Crystal	Space group	Theory	Remark	Result
Y4Ga12Al	Im-3m, no. 229	DFT-r2SCAN	-	per-atom electron population of the occupied Y(4d) states 2.2; yttrium 4d band centre (filled states only, Fermi level at zero) -2.73 eV; per-atom electron population of the occupied Ga(4s) states 1.1; gallium 4s band centre (filled states only, Fermi level at zero) -6.35 eV; per-atom electron population of the occupied Ga(4p) states 2.0; gallium 4p band centre (filled states only, Fermi level at zero) -3.55 eV
PrP3O9·3H2O	P-6, no. 174	r²SCAN shifted to the HSE06 gap	4f levels left out	photon energy at which the direct absorption coefficient reaches 1 μm⁻¹ 8.01 eV; calculated absorption onset energy minus bandgap 0.65 eV; photon energy at which the direct absorption coefficient reaches 10 μm⁻¹ 8.85 eV; α_direct at λ = 589 nm 0.00 per μm; η_max of an ideal 0.5 μm thick solar cell (direct transitions only) 0.0 %
RbLiHgF6	P312, no. 149	DFT-r2SCAN	-	TCW 4.0 K
Rb2PbHg2Se4	C2/m	r²SCAN+rVV10	-	calculated smallest direct gap 1.54 eV; calculated band-gap energy (incl. SOC) 1.03 eV
HfPd	Cmcm	DFT-r2SCAN	-	g(EF) 0.57 per eV per atom
CaMgAg4In2	R-3m, no. 166	DFT-r2SCAN	-	EFG tensor eigenvalue Vzz for Ca -0.32 ×10²¹ V/m²; asymmetry parameter η of the Ca EFG tensor 0.00; Ca quadrupolar coupling constant CQ (absolute value) 0.320 MHz; highest pure quadrupole resonance frequency of calcium 0.069 MHz; EFG tensor eigenvalue Vzz for Mg -0.07 ×10²¹ V/m²; asymmetry parameter η of the Mg EFG tensor 0.00
YSc4Se5	Immm, no. 71	DFT-r2SCAN	-	ħω_p 5.54 eV; root-mean-square Fermi velocity 6.47 ×10⁵ m/s; ρ0 × λ 10.8 ×10⁻¹⁶ Ω m²; lowest plasma frequency ωp 5.30 eV; ωp,max 5.80 eV; ρλ product along the best axis 9.95 ×10⁻¹⁶ Ω m²
C10H11NO2S	P-1, no. 2	r²SCAN+SOC	-	spin splitting ΔEVB 0.00 meV; linear-in-k valence-band spin-splitting parameter 0.00 eV Å; conduction-electron spin splitting 0.00 meV; SOC-induced spin-splitting parameter α (conduction band) 0.00 eV Å